Simulation summary

CdAsBr (P21/m) | r²SCAN+D3(BJ) | highest phonon frequency at q = 0 for the cell used in the calculation 277.5 1/cm
LaScSe2O2 (Aea2) | r²SCAN | highest phonon frequency at q = 0 for the cell used in the calculation 549.1 1/cm
As2F2O6Ti (P-3m1, #164) | DFT-LDA (remark: doubtful: it relaxed to a cell whose proportions differ from the given one's by over 8%) | highest phonon frequency at q = 0 for the cell used in the calculation 979.9 1/cm
In3N4Sc (P-43m, #215) | r²SCAN | highest phonon frequency at q = 0 for the cell used in the calculation 617.6 1/cm | InN–ScN mixing energy (F-43m endmembers as reference) 5.054 meV atom⁻¹
PdNiCuIn (P-1) | SevenNet-0 (machine-learned potential) | highest phonon frequency at q = 0 for the cell used in the calculation 222.9 1/cm
RbCdYBrCl5 (P1) | HSE | highest phonon frequency at q = 0 for the cell used in the calculation 255.9 1/cm | RbCdYBr6–RbCdYCl6 mixing energy (P312 endmembers as reference) -0.294 meV atom⁻¹
Bi2BrClSe2 (Pm, #6) | HSE06+D3(BJ) | highest phonon frequency at q = 0 for the cell used in the calculation 193.9 1/cm
Au4SbSn (P4mm, #99) | PET-MAD-S 1.6 (machine-learned potential) | highest phonon frequency at q = 0 for the cell used in the calculation 137.3 1/cm
BrCl3K2Pd (Amm2, #38) | PET-OMat-S (machine-learned potential) | highest phonon frequency at q = 0 for the cell used in the calculation 312.1 1/cm
AgAl3Sc2Se8 (Imm2, #44) | HSE | highest phonon frequency at q = 0 for the cell used in the calculation 359.4 1/cm | Sc5AgSe8–Al5AgSe8 mixing energy (F-43m endmembers as reference) 13.09 meV atom⁻¹
Cd2MgO3SZn (Pm, #6) | HSE | highest phonon frequency at q = 0 for the cell used in the calculation 529.7 1/cm | MgCd2ZnO4–MgCd2ZnS4 mixing energy (Pm endmembers as reference) 7.288 meV atom⁻¹
GaV (P2_1/m, #11) | SevenNet-0 (machine-learned potential) (remark: doubtful: the cells may differ in a second way, such as a distortion that only some of them made, so their differences needn't come from the stated change) | highest phonon frequency at q = 0 for the cell used in the calculation 236.5 1/cm
MgZn2Te3 (Cmc21) | GGA-PBEsol | highest phonon frequency at q = 0 for the cell used in the calculation 247.8 1/cm | ZnTe–MgTe mixing energy (P63mc endmembers as reference) 9.794 meV atom⁻¹
calcia (CaO) | rev-vdW-DF2 | highest phonon frequency at q = 0 for the cell used in the calculation 388.4 1/cm
At4Ca4ClF3 (I-42m, #121) | r²SCAN+D3(BJ) | highest phonon frequency at q = 0 for the cell used in the calculation 318.1 1/cm
F4O3SeY4 (I4mm, #107) | SevenNet-0 (machine-learned potential) | highest phonon frequency at q = 0 for the cell used in the calculation 467.9 1/cm
BiLaRb2STe3 (Pm, #6) | CAM-B3LYP | highest phonon frequency at q = 0 for the cell used in the calculation 220.3 1/cm | Rb2LaBiTe4–Rb2LaBiS4 mixing energy (P2/m endmembers as reference) -2.123 meV atom⁻¹
1T-ZrS2 (P-3m1) | r²SCAN+D3(BJ) | highest phonon frequency at q = 0 for the cell used in the calculation 330.4 1/cm
NaLiSnO3 (C2) | r²SCAN | highest phonon frequency at q = 0 for the cell used in the calculation 701.3 1/cm
Co2CuMn2Zr (Imm2, #44) | SevenNet-l3i5 (machine-learned potential) (remark: not the ground state) | highest phonon frequency at q = 0 for the cell used in the calculation 336.8 1/cm | ZrCo4Cu–ZrMn4Cu mixing energy (F-43m endmembers as reference) 3.850 meV atom⁻¹
CdHg3SSe2Te (Cm, #8) | r²SCAN | highest phonon frequency at q = 0 for the cell used in the calculation 243.7 1/cm | CdHg3Se3Te–CdHg3S3Te mixing energy (R3m endmembers as reference) 1.969 meV atom⁻¹
Br5H2In (P1, #1) | MACE-MPA-0+D3(BJ) (machine-learned potential) | highest phonon frequency at q = 0 for the cell used in the calculation 2250 1/cm
tetragonal barium plumbate (I4/mcm, #140) | r²SCAN | highest phonon frequency at q = 0 for the cell used in the calculation 620.9 1/cm
niobium dioxyfluoride (NbO2F) (Cc, #9) | SevenNet-0+D3(BJ) (machine-learned potential) | highest phonon frequency at q = 0 for the cell used in the calculation 963.4 1/cm
BeAl2Se4 (I-4) | r²SCAN | highest phonon frequency at q = 0 for the cell used in the calculation 495.4 1/cm
selenium trioxide (SeO3) (Pnna, #52) | GGA-PBEsol | highest phonon frequency at q = 0 for the cell used in the calculation 735.1 1/cm
zinc dibromide (ZnBr2) (P4_2/nmc, #137) | PBEsol+D3(BJ) | highest phonon frequency at q = 0 for the cell used in the calculation 281.9 1/cm
Cu2MgSiS2Te2 (Fmm2) | HSE | highest phonon frequency at q = 0 for the cell used in the calculation 453.2 1/cm
HLuSe (P-6m2, #187) | r²SCAN+D4 | highest phonon frequency at q = 0 for the cell used in the calculation 1115 1/cm
Br5CsInRb (Pmmm, #47) | r²SCAN | highest phonon frequency at q = 0 for the cell used in the calculation 195.2 1/cm
Ba4PPd (P2/m, #10) | SevenNet-0 (machine-learned potential) | highest phonon frequency at q = 0 for the cell used in the calculation 190.0 1/cm
Lu4N2TeSSe (Cm) | r²SCAN | highest phonon frequency at q = 0 for the cell used in the calculation 677.9 1/cm | Lu4N2S2Se–Lu4N2Te2Se mixing energy (C2/m endmembers as reference) 23.93 meV atom⁻¹